Calculated properties

monoclinic AlCdGeAs₃ (space group No. 4) by r2SCAN+rVV10 -> density 5.01 g/cm³, cohesive energy 3.33 eV/atom
TiSbO2 (space group C2/c) by r2SCAN+U -> density 5.08 g/cm³, energy above competing phases 54 meV/atom, states at Fermi level 0.01 per eV per atom
monoclinic In₇Pd₁₀ (space group No. 8) by r2SCAN meta-GGA -> density 10.46 g/cm³, energy above competing phases 35 meV/atom, cohesive energy 3.95 eV/atom, states at Fermi level 0.36 per eV per atom
monoclinic TiTeF₈ (space group No. 14) by r2SCAN+rVV10 -> density 3.91 g/cm³, energy above competing phases -1 meV/atom, cohesive energy 4.42 eV/atom
tetragonal FeMnH₂ (space group No. 123) by DFT (PBEsol) -> density 7.79 g/cm³, energy above competing phases 29 meV/atom, states at Fermi level 0.63 per eV per atom
triclinic CuMgGeVO₆ (space group No. 2) by r2SCAN+U -> density 4.66 g/cm³
triclinic MoBeSiO₆ (space group No. 1) by r2SCAN meta-GGA -> density 3.34 g/cm³, energy above competing phases 104 meV/atom, cohesive energy 5.95 eV/atom
PdSn (space group P213), no spin by r2SCAN meta-GGA -> density 9.99 g/cm³, cohesive energy 4.04 eV/atom, states at Fermi level 0.167 per eV per atom
monoclinic Cu₃Ag₂O₆ (space group No. 12) by r2SCAN meta-GGA -> density 6.36 g/cm³, energy above competing phases 67 meV/atom, cohesive energy 3.58 eV/atom, states at Fermi level 0.34 per eV per atom
triclinic CoBi₂Te₅ (space group No. 2) by r2SCAN+rVV10 -> density 7.49 g/cm³, energy above competing phases 36 meV/atom, cohesive energy 3.03 eV/atom, states at Fermi level 0.22 per eV per atom
CuRuO3 (space group P-1) by r2SCAN meta-GGA -> density 6.73 g/cm³, energy above competing phases 45 meV/atom, cohesive energy 4.72 eV/atom, states at Fermi level 0.26 per eV per atom
triclinic MnGeSi₂N₅ (space group No. 2) by r2SCAN meta-GGA -> density 4.20 g/cm³, energy above competing phases 41 meV/atom, cohesive energy 5.29 eV/atom
triclinic CrFe₃Ni₂Li₄O₁₀ (space group No. 2) by r2SCAN+U -> density 4.85 g/cm³, energy above competing phases 33 meV/atom
orthorhombic hafnia (HfO₂) (space group No. 60), no spin by r2SCAN meta-GGA -> density 9.51 g/cm³, cohesive energy 7.79 eV/atom; vs lab value: HfO2 (phase not stated): density = 10.1 g/cm³, cohesive energy = 7.815 eV per atom (heats of formation)
Bi (space group R-3c) by r2SCAN+rVV10 -> density 10.19 g/cm³, energy above competing phases 102 meV/atom, cohesive energy 2.42 eV/atom, states at Fermi level 0.32 per eV per atom; vs lab value: Bi (R-3m): cohesive energy = 2.15 eV per atom; Bi (phase not stated): density = 9.8 g/cm³ (solid phase)
monoclinic Ti₂GaSiN₅ (space group No. 14) by r2SCAN meta-GGA -> density 4.27 g/cm³, energy above competing phases 109 meV/atom, cohesive energy 5.79 eV/atom, states at Fermi level 0.18 per eV per atom
monoclinic TlLiBr₄ (space group No. 14) by r2SCAN+rVV10 -> density 4.98 g/cm³, energy above competing phases 19 meV/atom, cohesive energy 2.59 eV/atom
triclinic Al₂Mn₅K₃Ge₂O₁₈ (space group No. 1) by r2SCAN meta-GGA -> density 3.57 g/cm³, energy above competing phases 39 meV/atom, cohesive energy 5.06 eV/atom
monoclinic CoNiYO₄ (space group No. 11) by r2SCAN+U -> density 5.94 g/cm³, energy above competing phases 38 meV/atom
CsMnO2 (space group I41/amd) by r2SCAN+U -> density 4.57 g/cm³, energy above competing phases 142 meV/atom, states at Fermi level 0.29 per eV per atom
orthorhombic TaHfGa₂N₅ (space group No. 31) by r2SCAN meta-GGA -> density 8.94 g/cm³, energy above competing phases 189 meV/atom, cohesive energy 5.85 eV/atom
Ru4B (space group Cm) by r2SCAN meta-GGA -> density 11.35 g/cm³, energy above competing phases 48 meV/atom, cohesive energy 6.37 eV/atom, states at Fermi level 0.60 per eV per atom
half-Heusler LiMgBi (space group F-43m) by r2SCAN meta-GGA -> density 5.15 g/cm³, cohesive energy 2.22 eV/atom
orthorhombic CuV (space group No. 57) by r2SCAN meta-GGA -> density 7.56 g/cm³, energy above competing phases 8 meV/atom, cohesive energy 4.28 eV/atom, states at Fermi level 0.58 per eV per atom
trigonal CrPdSe₃ (space group No. 162) by HSE06+D3 -> density 7.06 g/cm³
Mn2CoGa (space group P42/mnm) by r2SCAN meta-GGA -> density 7.58 g/cm³, energy above competing phases 80 meV/atom, cohesive energy 3.70 eV/atom, states at Fermi level 0.41 per eV per atom
Mg19Al2V6O28 (space group R3) by r2SCAN+U -> density 4.01 g/cm³, energy above competing phases 47 meV/atom
orthorhombic Sc₂Sr₂O₅ (space group No. 63) by r2SCAN meta-GGA -> density 4.63 g/cm³, energy above competing phases 83 meV/atom, cohesive energy 6.29 eV/atom
monoclinic AlPt₈Fe₃ (space group No. 10) by r2SCAN meta-GGA -> density 16.75 g/cm³, energy above competing phases -5 meV/atom, cohesive energy 5.70 eV/atom, states at Fermi level 0.31 per eV per atom
orthorhombic Mo₂SrO₆ (space group No. 62) by r2SCAN meta-GGA -> density 5.36 g/cm³, energy above competing phases 84 meV/atom, cohesive energy 5.81 eV/atom, states at Fermi level 0.19 per eV per atom
cubic CdLi₂Ge (space group No. 216) by r2SCAN+D4 -> density 5.01 g/cm³, energy above competing phases -18 meV/atom
orthorhombic TiZrZn₂Te₆ (space group No. 31) by r2SCAN+rVV10 -> density 6.00 g/cm³, energy above competing phases 50 meV/atom, cohesive energy 3.66 eV/atom, states at Fermi level 0.16 per eV per atom